Simulation summary

the transition state of the gas-phase protolysis Cu(Me-amd) + N2H4 → Cu(NH2NH) + HMe-amd (singlet path; HMe-amd: N,N'-dimethylacetamidine, Me-amd: N,N'-dimethylacetamidinate) was studied in ωB97X-D3(BJ), where its Cu-N distance (breaking bond) equals 1.92 Å, its Cu-N Mayer bond order (breaking bond) equals 0.58, its H-N distance (breaking bond) equals 1.35 Å, its H-N Mayer bond order (breaking bond) equals 0.58, its Cu-N distance (forming bond) equals 1.93 Å and its Cu-N Mayer bond order (forming bond) equals 0.67. the gas-phase ligand exchange Cu(Me-amd) + Si2H6 → CuH + CH3NC(CH3)N(CH3)SiH2SiH3 (Me-amd: N,N'-dimethylacetamidinate) was studied in ωB97X-D3(BJ), where its Cu-N distance (reacting bond in the first reactant) equals 2.03 Å, its Cu-N Mayer bond order (reacting bond in the first reactant) equals 0.94, its Hirshfeld charge on the Cu in the first reactant equals 0.38 e, its Si-H distance (reacting bond in the second reactant) equals 1.49 Å, its Si-H Mayer bond order (reacting bond in the second reactant) equals 0.95 and its Hirshfeld charge on the Si at the reaction site in the second reactant equals 0.2 e.